Computed values

| crystal | space group | case | theory | remark | result |
|---|---|---|---|---|---|
| SrMgSe4 | I222 | - | PBEsol | - | directional harmonic mean hole mass ⟨1/m_h*⟩⁻¹ 0.603 m_e; Voigt–Reuss–Hill shear modulus 23.22 GPa; Young's modulus (Voigt–Reuss–Hill average) 59.17 GPa; isotropic Poisson ratio (VRH) 0.274; longitudinal sound speed in the polycrystalline material 3.955 km/s |
| monoclinic Pd5Ge | C2/m | on the lattice of Ni5Ge | MACE-MPA-0 (machine-learned potential) | without LO-TO splitting | highest-frequency Γ mode without LO–TO splitting 399 cm^-1 |
| trigonal Ba2ZnAu | P3m1 | - | HSE06 | - | electronic DOS in a window of about ±0.2 eV centered on the Fermi energy 0.946 states/eV per atom |
| trigonal Sc4In2CN | P-3m1 | - | mBEEF | - | volume 18 Å³ per atom |
| monoclinic HfTa2TiN2 | Pm | - | HSE06 | - | ΔH_f -1.2 eV/atom |
| tetragonal YCoBN | P4/nmm | - | PBEsol+DMFT | - | computed energy band gap 0.0 eV |
| tetragonal BeMgCd2Te4 | P-42m | +1.6% biaxial strain in the (001) plane | PBEsol | - | volume 31 Å³ per atom |
| tetragonal YPdZnGe2 | I-4m2 | on the lattice of YPdZnSi2 | PBEsol | - | electronic DOS in a window of about ±0.2 eV centered on the Fermi energy 0.191 states/eV per atom; unscreened plasma energy averaged over polarisation directions 4.415 eV; Drude ħω_p (ab-plane component) 4.647 eV; bare c-axis plasma frequency ω_p,c 3.908 eV; product of resistivity and electron mean free path, averaged over directions 20.73 10⁻¹⁶ Ω m²; in-plane ρλ product 19.76 10⁻¹⁶ Ω m² |